Computed values

Q: What does PBE0-D3(BJ)//ωB97X-D3(BJ) give for the gas-phase ion-pair formation e⁻ + Te(SMe)2 → Te(SMe)⁺ + SMe⁻ + e⁻ (remark: not checked against measurements; a ground state's spin is unsure)?
A: The thermochemical reaction threshold ΔE(0 K) is 8.58 eV.

Q: What does B2GP-PLYP-D3(BJ)//ωB97X-D3(BJ) give for the gas-phase dissociative ionization e⁻ + HfF3(NH2) → HfF2(NH2) + F⁺ + 2 e⁻ (remark: not checked against measurements)?
A: The thermochemical reaction threshold ΔE(0 K) is 24.28 eV.

Task: estimate the ωB97M-V//ωB97X-D3(BJ) result for the gas-phase dissociative electron attachment e⁻ + AlMe2(dmae) → AlMe2⁻ + dmae (dmae: 2-dimethylaminoethoxo) (remark: not checked against measurements).
Answer: thermochemical reaction threshold ΔE(0 K) 5.03 eV

Q: What does B2GP-PLYP-D3(BJ)//ωB97X-D3(BJ) give for the gas-phase dissociative ionization e⁻ + TeCl(SMe) → Te(SMe)⁺ + Cl + 2 e⁻ (remark: not checked against measurements; a ground state's spin is unsure)?
A: The thermochemical reaction threshold ΔE(0 K) is 10.67 eV.